Calculated properties

formula & symmetry & theory & electron occupation of the 5p subshell per tin atom & DOS-weighted average of E − EF over occupied Sn 5p states [eV] \\
\hline
ZrRhSn & P-62m & r2SCAN & 2.9 & -3.54 \\